Q: What does DD-RSH-CAM give for Zn-site Ir (Ir(Zn)) in ordered Mg0.25Zn0.75Se (P-43m, no. 215) (an ordered alloy)?
A: The distance from the Ir atom to its nearest neighbour, Se (charge +2) is 2.37 Å, the displacement of the Ir atom from the lattice site (charge +2) is 0.03 Å, the distance from the Ir atom to its nearest neighbour, Se (charge +1) is 2.42 Å, the displacement of the Ir atom from the lattice site (charge +1) is 0.01 Å, the distance from the Ir atom to its nearest neighbour, Se (charge 0) is 2.48 Å and the displacement of the Ir atom from the lattice site (charge 0) is 0.00 Å.